DFT results

Rb₂K₂Cd₂SnSi (#38) by PBEsol+D3 => RbKCdSn–RbKCdSi mixing energy (Amm2 endmembers as reference) 0.732 meV atom⁻¹